{"formula": "CoCu2Al4(010) surface", "sg": "Cm, #8", "case": "5.5 Å film", "xc": "DFT (PBEsol)", "E_vac − EF [eV]": 4.19}
{"formula": "V2MoS6", "sg": "C2/m, #12", "case": "nanosheet, 2 layers", "xc": "HSE06+D3(BJ)", "E_vac − EF [eV]": 5.77}
{"formula": "HfTiMoCo(110) surface", "sg": "F-43m, #216", "case": "4.4 Å film", "xc": "MS-B86bl", "E_vac − EF [eV]": 4.05}
{"formula": "IrIn3(001) surface", "sg": "Cmcm, #63", "case": "8.7 Å film", "xc": "hybrid DFT (HSE06)", "E_vac − EF [eV]": 3.86}